compound & space group & system & experiment & functional & remark & result \\
\hline
BaMoO4 & P21/m & - & BaMoO4 (I41/a): formation enthalpy = -1545.6 kJ/mol (precipitated) & r²SCAN & - & formation energy -2.71 eV/atom \\
LiNbO2 & P63/mmc & Na substituting for Li, 25% Na & - & r²SCAN & - & lattice constant a 2.916 Å; lattice constant c 10.69 Å; mean distance from the doped site to its 6 nearest neighbours 2.307 Å; change in volume per atom 3.551 % \\
Cr2GaN & P63/mmc & point defect Ni(Cr), 1/16 substitution & - & BEEF-vdW & doubtful: it includes the strain energy of another functional's geometry & substitution energy -0.43 eV \\
Sn3ZnO4 & Amm2 & sheet, 2L & - & HISS & doubtful & electron affinity 2.53 eV \\
Hg4ZnS5 & I-4m2 & - & - & SevenNet-0+D3(BJ) (machine-learned potential) & - & bulk modulus 57 GPa \\
TaNb3C5 & Cm & - & - & LDA & - & density of states within about 0.4 eV of the Fermi level 0.399 states/eV per atom \\
PdNb2S2Se4 & C2/m & point defect V(Se)^{0} (next to 2 Nb and 1 Pd), 27-atom supercell, referenced to the pure elements & - & rVV10 & - & formation energy 2.22 eV \\
(11-20)-oriented CoNi2Cu surface & R-3m & 6.2-Å-thick slab & - & HSE06 & - & calculated band gap 0.00 eV \\
ScZr2PdCu2Al3 & Amm2 & point defect Cd(Pd), 1/4 substitution & - & HSE06 & doubtful: it includes the strain energy of another functional's geometry & substitution energy 2.58 eV \\
RaSr2S3 & P-3m1 & point defect V(Ra)^{0}, calculated in a cell of 24 atoms & - & r2SCAN+D3(BJ) & doubtful: the moment doesn't fit the electron count, so bands are partly filled on this k-mesh & net spin moment of the cell 1.675 μB; largest spin moment on one atom 0.193 μB \\
Na6CdGe2 & C2/m & - & - & PBEsol & - & bulk modulus 17 GPa \\
ordered Hf0.25Zr0.75Sb0.5P0.5 & P3m1 & - & - & PBEsol & - & elastic constant C33 209.3 GPa; elastic constant C44 122.3 GPa; Poisson's ratio (Hill average) 0.259; longitudinal speed of sound in a polycrystal 5.393 km/s; transverse speed of sound in a polycrystal 3.078 km/s; elastic Debye temperature 372.3 K \\
Ag2SiS3 & P21/c & point defect Se(S) (site 3 of 3), 1/12 substitution & - & PBEsol & - & substitution energy 0.31 eV \\
ordered In0.25Ga0.5Al0.25As & I-42m & point defect V(As)^{0}, 32-atom supercell, referenced to the pure elements & - & MACE-MPA-0 (machine-learned potential) & - & formation energy 2.46 eV \\
Al2CO & I-42d & - & - & HSEsol & - & calculated smallest direct gap 3.208 eV; hole mass (harmonic mean over directions) 1.205 m_e \\
Pt3Al & I4/mcm & Pb substituting for Pt (site 1 of 2), 1 in 24 & - & PBEsol & - & substitution energy 1.39 eV \\
Sr2AgAuBi2 & P-4m2 & - & - & HSE06 & - & calculated band gap 0.00 eV \\
Cs2MnCl6 & Fm-3m & (110) surface, 3.6 Å film & - & HSE06 & - & largest spin moment on one atom 3.256 μB \\
Co3Cu2Al8 & Cmmm & - & - & v2-sregTM & - & density of states within about 0.4 eV of the Fermi level 0.377 states/eV per atom \\
(001)-oriented TiAl2 surface & I41/amd & 12.1-Å-thick slab & - & PBEsol & - & surface energy 1.77 J/m2 \\
BaCaIrGa & R3m & point defect Ga(Ir)^{0}, 28-atom supercell, referenced to the pure elements & - & PBEsol & - & formation energy 0.18 eV \\
CdHg2Se2Te & Cmc21 & (110) surface, 19.8 Å film & - & SOGGA & - & calculated band gap 0.34 eV \\
(11-20)-oriented V4AuC2S surface & P-6m2 & 6.0-Å-thick slab & - & PBEsol & - & work function 4.29 eV \\
Sr2GdNbO6 & P21/c & - & - & MS0 & - & calculated widest gap near the Fermi level 3.490 eV; calculated gap between filled and empty levels 3.490 eV \\
Pt2ZnSi2 & C2/m & - & - & MACE-MPA-0 (machine-learned potential) & - & formation energy -0.50 eV/atom \\
Fe5Pt4Pd & P2/m & - & - & PBEsol & - & bulk modulus 227 GPa \\
Mg6Se4TeS & Cm & - & - & PBEsol+D3(BJ) & - & hole mass (harmonic mean over directions) 0.554 m_e; energy of mixing from Mg3Se2Te and Mg3Se2S in the P3m1 structure 1.243 meV/atom \\
Gd3Ni3Al2Ga & Amm2 & - & - & WC & - & density of states within about 0.4 eV of the Fermi level 0.729 states/eV per atom; spin polarisation near the Fermi level -1.26 %; largest spin moment on one atom 6.974 μB \\
Ir2MnTe6 & - & (010) film, ~8 Å thick, indexed on the ordered crystal's axes, outermost Ir replaced by Nb & - & r²SCAN & - & work function 4.78 eV \\
BaGaSnH & P3m1 & - & - & HSE06 & - & calculated smallest direct gap 0.856 eV \\
Y3MnAl3SiGe & P-6 & - & - & PBEsol & - & formation energy -0.66 eV/atom \\
(010)-oriented ordered In0.5Ga0.5P0.5Sb0.5 surface & Cm & 10.6-Å-thick slab & - & MS-B86bl & doubtful: it includes the strain energy of another functional's geometry & surface energy 0.39 J/m2 \\